Simulation summary

crystal  case  method  remark  result
Si(100)-(2×1), with one OH and one H on each dimer, and every OH on the same side of the row  band of the rock of CH3 bonded to Si (the highest in wavenumber of 3 such; 3 modes per cell) at the reacting site after the step O-H* + SiMe3(NMe2) → O-SiMe3* + HNMe2, 1.2 nm² cell  GGA-PBEsol  not checked against measurements; the product may have lower forms; rough, from few k-points  absolute IR intensity A per cell (E ∥ surface, both directions summed) 320 km/mol
(101)-oriented alpha-cristobalite SiO2 with 4.9 surface NH2 sites per nm²  band of the antisymmetric N-H stretch of NH2 bonded to Hf and Si (one mode per cell) at the reacting site after the step N-H* + HfCl4 → N-HfCl3* + HCl, 1.6 nm² cell  HSE06-D3(BJ)  not checked against measurements; one of several forms of this termination; the product may have lower forms  infrared intensity I⊥ (per cell, field perpendicular to the surface plane) 11 km/mol